Computed values

La2NiIrGa (space group P4/nmm)
functional: r2SCAN
real part of the dielectric function at 633 nm: -1.4
optical dielectric constant (imaginary part, 633 nm): 21

V5CrGe2 (space group P-4m2)
functional: r2SCAN
plasma energy ħω_p: 2.46 eV
RMS Fermi velocity: 1.76 ×10⁵ m/s
ρ0 × λ: 15.5 ×10⁻¹⁶ Ω m²
smallest principal plasma frequency: 2.22 eV
maximum plasma frequency: 2.57 eV
resistivity–mean free path product along the best axis: 14.3 ×10⁻¹⁶ Ω m²

Ag2(O2)F3 (space group P-1)
functional: r2SCAN
average QTAIM charge of Ag: 1.07 e
average QTAIM charge of O: -0.05 e
average QTAIM charge of F: -0.69 e

hexagonal strontium digallide (SrGa2) (space group P6/mmm, hexagonal)
functional: r2SCAN
unscreened Drude plasma frequency ħω_p: 3.90 eV
minimum unscreened ħω_p over polarizations: 2.72 eV
ħω of the lowest plasmon: 11.76 eV
−ε1/ε2 at 633 nm: 0.17
solar absorptance at zero transmittance: 53 %
T_vis of a 10 nm film: 44 %

orthorhombic CuGa2O10Se3 (space group Pmna, orthorhombic)
functional: r2SCAN
electron effective mass along a: 5.9 m₀

BaLuFe4O7 (space group P21)
functional: r2SCAN+U
n(Fe 3d) per atom summed over filled states: 6.1
occupied Fe 3d band center relative to the valence band maximum: -4.26 eV
n(O 2p) per atom summed over filled states: 5.2
occupied O 2p band center relative to the valence band maximum: -3.96 eV

orthorhombic Mg11Mn2O13 (space group Immm, orthorhombic)
functional: r2SCAN+U
B/G: 1.38
longitudinal sound velocity: 9.13 km s⁻¹
transverse elastic wave velocity vt: 5.55 km s⁻¹
average elastic wave velocity vm: 6.13 km s⁻¹
TD: 859 K
minimum lattice thermal conductivity: 2.5 W/(m K)

rhombohedral AsP3Te3Y8 (space group R-3m, rhombohedral)
functional: r2SCAN+rVV10
interband ε2 averaged over 800–2500 nm: 12

Y10Bi3Sb3 (space group P-62m)
functional: r2SCAN+rVV10
theoretical Eg: 0.00 eV

YNi5P3 (space group Cmcm)
functional: r2SCAN
Im ε_inter at ħω = 3 eV: 11
Im ε_inter at ħω = 5 eV: 6.9

rhombohedral GaIn6Mg12 (space group R-3, rhombohedral)
functional: r2SCAN
theoretical Eg: 0.00 eV

tetragonal Ag2F6Se (space group P42/mnm, tetragonal)
functional: r2SCAN
principal EFG component Vzz at the Ag site: -1.88 ×10²¹ V/m²
silver electric field gradient (EFG) asymmetry parameter: 0.70
principal EFG component Vzz at the Se site: -0.53 ×10²¹ V/m²
selenium electric field gradient (EFG) asymmetry parameter: 0.34

Ca4Al3Ge (space group Pmm2)
functional: r2SCAN
Im ε_inter at ħω = 3 eV: 9.3
Im ε_inter at ħω = 5 eV: 6.0

hexagonal FeGa2Hf3Zr3 (space group P-62m, hexagonal)
functional: r2SCAN
average QTAIM atomic volume of Hf: 18.2 Å³
average QTAIM atomic volume of Zr: 17.5 Å³
average QTAIM atomic volume of Fe: 21.0 Å³
average QTAIM atomic volume of Ga: 24.3 Å³

BaPt4In4 (space group P42/nmc)
functional: r2SCAN
R(450 nm): 51 %
R(550 nm): 60 %
R(633 nm): 63 %
R(650 nm): 63 %

triclinic C15H11BrN2O (space group P-1, triclinic)
functional: r2SCAN+rVV10
CBM effective mass: 4.10 m₀

trigonal As3La2Y (space group P-3m1, trigonal)
functional: r2SCAN+rVV10
R(450 nm): 34 %
R(550 nm): 33 %
R(633 nm): 36 %
R(650 nm): 36 %

Mg6VH16 (space group Fm-3m)
functional: r2SCAN
modulus of the vanadium nuclear quadrupole coupling e²Qq/h: 0.086 MHz
frequency of the uppermost V NQR line: 0.018 MHz

Cs2PdF5 (space group P4/mmm)
functional: HSE06
theoretical Eg: 3.01 eV

La2NiMnO6 (space group C2/m)
functional: r2SCAN+U
Ni magnetic moment: 1.64 μB
Mn magnetic moment: 2.73 μB
measured: La2NiMnO6 (double perovskite): ordered moment 1.9 μB (ceramic, for Ni, neutron diffraction), ordered moment 3 μB (ceramic, for Mn, neutron diffraction)

MgAg4Au2 (space group P1)
functional: r2SCAN
D(EF): 0.27 per eV per atom

tetragonal Ag4InZn4 (space group I4/mmm, tetragonal)
functional: r2SCAN
nearest-neighbour Zn–Zn distance: 2.71 angstrom
dNN(Ag–Zn): 2.81 angstrom
dNN(Ag–In): 2.85 angstrom

triclinic C8H4F4N2O (space group P-1, triclinic)
functional: r2SCAN+rVV10
CBM effective mass: 0.94 m₀

tetragonal CdHg2 (space group I4/mmm, tetragonal)
functional: r2SCAN
compression modulus: 40 GPa